Simulation summary

compound  case  method  remark  result
non-crystalline In-Zn oxide of metal composition In:Zn = 5:1  In atom (bonded to 5 O at 2.10 to 2.14 Å), melt-quench model no. 7, without defects  HSE06 on r2SCAN geometries  such values missed their lab check, which had only other elements; a learned potential made the glass  ¹¹⁵In C_Q 296 MHz
non-crystalline In-Zn oxide of metal composition In:Zn = 2:1  In atom (bonded to 5 O; 3.48 Å from the defect) at an O vacancy holding one H (charge -1; as H on metal; the missing O was bonded to 3 In; nearest metals In at 1.8 Å, In at 2.1 Å, In at 2.7 Å, In at 3.5 Å and In at 3.6 Å)  r²SCAN  such values missed their lab check, which had only other elements; a learned potential made the glass; it may ionize in a larger cell; metals trap two of the electrons, and in HSE06 such forms are almost never as stable as charge +1  ¹¹⁵In C_Q 87 MHz; quadrupole asymmetry parameter η 0.38